First-principles data

| crystal | system | theory | remark | migration barrier at -1% strain under uniaxial stress along [100] in the most favourable orientation [eV] | migration barrier at +1% strain under uniaxial stress along [100] in the most favourable orientation [eV] |
|---|---|---|---|---|---|
| zircon-type hafnium silicate | gallium interstitial migration, path: the lowest for long-range travel along one line, charge +1 | r2SCAN | it may have changed its form; not checked against measurements | 0.214 | 0.183 |